transition-state theory on optB88-vdW//r2SCAN+rVV10 gives the reaction O-H* + HfCp2Me2 → O-Hf(C5H5)2Me* + CH4 (HfCp2Me2 = bis(cyclopentadienyl)dimethylhafnium) on a-Al2O3 slab with 7.2 surface OH per nm² (1.11 nm² slab cell, gas phase at 10 Pa) (remark: r2SCAN+rVV10 missed its lab check on sticking probabilities; one patch of a glass that a learned potential made; the slab has a lower form) a log10 kr (reverse reaction, kr in s⁻¹) at 250 °C of -8.5 and a log10 of the probability of reaction per gas-surface collision at 250 °C of 0.0.
transition-state theory on rev-vdW-DF2//r2SCAN+rVV10 gives the reaction MoF6 → MoF5* + F* at a full inhibitor layer of pyridine (bound by pyridine → C5H4N* + ½ H2; 4.7 per nm²) on pristine W(110) (1.48 nm² slab cell, gas phase at 10 Pa) (remark: not checked against measurements; each molecule is taken to wait as the bound ion; from a constrained structure, not a true saddle; other bonds change too; the inhibitors move aside, over an unknown barrier; the top may be a constrained point on the way into the layer; with estimated vibrations) a log10 kr (reverse reaction, kr in s⁻¹) at 400 °C of 9.8.
transition-state theory on r2SCAN+rVV10 predicts that the reaction [C2H3O2]* + TiCl4 → Cl* + [C2H3O2]TiCl3* at a full inhibitor layer of acetic acid (bound by AcOH → C2H3O2* + ½ H2; 7.6 per nm²) on pristine Ru(0001) (1.57 nm² slab cell, gas phase at 10 Pa) (remark: not checked against measurements; a chelated product may be lower; a product has no bond to the surface, and might desorb; with estimated vibrations) has a log10 kr (reverse reaction, kr in s⁻¹) at 250 °C of -8.5.
transition-state theory on optB88-vdW//r2SCAN+rVV10 predicts that the reaction N-H* + BCl3 → N-BCl2* + HCl on amorphous Si3N4 surface with 4.3 NH2 nm⁻² and 4.3 NH nm⁻² (1.16 nm² slab cell, gas phase at 10 Pa) (remark: r2SCAN+rVV10 missed its lab check on sticking probabilities; its edge-sharing tetrahedra may be unusually reactive; one patch of a glass that a learned potential made; the adsorbed by-product has given its proton to another atom; the slab has a lower form) has a log10 kr (reverse reaction, kr in s⁻¹) at 250 °C of 10.3.
transition-state theory on r2SCAN+rVV10 gives the reaction MoO2Cl2 → MoO2Cl* + Cl* at a full inhibitor layer of acetylacetone (enol) (bound by Hacac → C5H7O2* + ½ H2; 3.4 per nm²), less one molecule per cell, on pristine (100) surface of TiN (1.78 nm² slab cell, gas phase at 10 Pa) (remark: not checked against measurements; from a constrained structure, not a true saddle; its electronic state is in doubt; the rate leaves out the wait in a deeper state, so may be far too fast; the top may be a constrained point on the way into the layer; with estimated vibrations) a log10 kr (reverse reaction, kr in s⁻¹) at 400 °C of -7.1 and a log10 of the probability of reaction per gas-surface collision at 400 °C of 0.0.
transition-state theory on optB88-vdW//r2SCAN+rVV10 gives the reaction Hf(NMe2)4 → HfC8H24N4(H)* (in which the surface's O-H bond parts, with what it took from the surface in brackets; Hf(NMe2)4 = tetrakis(dimethylamido)hafnium) at a full inhibitor layer of hexafluoroacetylacetone (enol) (bound by Hhfac + OH* → C5HO2F6* + H2O; 2.5 per nm²) on amorphous HfO2 with 6.7 OH per nm² (1.19 nm² cell, gas at 10 Pa) (remark: not checked against measurements; an unconfirmed saddle; one patch of a glass that a learned potential made; other bonds change too; with estimated vibrations) a log10 kr (reverse reaction, kr in s⁻¹) at 250 °C of 10.2.
transition-state theory on rev-vdW-DF2//r2SCAN+rVV10 gives the reaction Hf(NMe2)4 → C8H23HfN4* + H* (by C-H scission; Hf(NMe2)4 = tetrakis(dimethylamido)hafnium) at a full inhibitor layer of ethanethiol (bound by EtSH → C2H5S* + ½ H2; 6.1 per nm²), less one molecule per cell, on pristine Cu(111) (1.48 nm² slab cell, gas phase at 10 Pa) (remark: not checked against measurements; a product has no bond to the surface, and might desorb; an unconfirmed saddle; with estimated vibrations) a log10 kr (reverse reaction, kr in s⁻¹) at 250 °C of 9.0.
transition-state theory on HSE06-D3(BJ)//r2SCAN+rVV10 gives the reaction [C4H9O3P]H* + MoCl5 → [C4H9O3P]MoCl4* + HCl at a full inhibitor layer of butylphosphonic acid (bound by BuPO3H2 + OH* → PC4H10O3* + H2O; 3.4 per nm²) on a-SiO2 slab with 4.1 surface OH per nm² (1.45 nm² slab cell, gas phase at 10 Pa) (remark: not checked against measurements; a chelated product may be lower; an unconfirmed saddle; one patch of a glass that a learned potential made; the slab has a lower form; with estimated vibrations) a log10 kr (reverse reaction, kr in s⁻¹) at 400 °C of 7.1.
transition-state theory on rev-vdW-DF2//r2SCAN+rVV10 gives the reaction H2 → H* + H* on bare Co(0001) (0.84 nm² cell, gas at 10 Pa) (remark: r2SCAN+rVV10 missed its lab check on barriers) a log10 kr (reverse reaction, kr in s⁻¹) at 250 °C of 7.7 and a log10 of the probability of reaction per gas-surface collision at 250 °C of 0.0.
transition-state theory on r2SCAN+rVV10 predicts that the reaction Mo(CO)6 → Mo(CO)5* + CO* at a full inhibitor layer of trimethoxy(phenyl)silane (bound by SiPh(OMe)3 → SiC9H13O3* + ½ H2; 1.3 per nm²) on bare Mo(110) (1.54 nm² cell, gas at 10 Pa) (remark: not checked against measurements; from a constrained structure, not a true saddle; with estimated vibrations) has a log10 kr (reverse reaction, kr in s⁻¹) at 250 °C of 8.7 and a log10 of the probability of reaction per gas-surface collision at 250 °C of 0.0.
transition-state theory on optB88-vdW//r2SCAN+rVV10 gives the reaction O-H* + MoO2Br2 → O-MoO2Br* + HBr on hydroxylated m-ZrO2(-111) surface (4.5 bridging OH/nm²) (1.33 nm² slab cell, gas phase at 10 Pa) (remark: r2SCAN+rVV10 missed its lab check on sticking probabilities; with estimated vibrations) a log10 kr (reverse reaction, kr in s⁻¹) at 250 °C of 10.0 and a log10 of the probability of reaction per gas-surface collision at 250 °C of 0.0.
transition-state theory on r2SCAN+rVV10 predicts that the reaction MoF6 → MoF5* + F* (with one of the surface's OH pulled off it and onto the Mo, so that the unit has no bond to the surface) on a-MoO3 with 4.1 OH/nm² (Mo native oxide model) (1.46 nm² slab cell, gas phase at 10 Pa) (remark: this method missed its lab check on sticking probabilities; a product has no bond to the surface, and might desorb; from a constrained structure, not a true saddle; one patch of a glass that a learned potential made; with estimated vibrations) has a log10 kr (reverse reaction, kr in s⁻¹) at 250 °C of 7.8.
transition-state theory on rev-vdW-DF2//r2SCAN+rVV10 predicts that the reaction BuSH → SBu* + H* (by S-H scission; BuSH = butanethiol) on pristine NiSi(010) in the Pnma setting, where b is the smallest lattice parameter (1.13 nm² slab cell, gas phase at 10 Pa) (remark: this method missed its lab check on sticking probabilities; the slab has a lower form) has a log10 kr (reverse reaction, kr in s⁻¹) at 250 °C of 3.7 and a log10 of the probability of reaction per gas-surface collision at 250 °C of 0.0.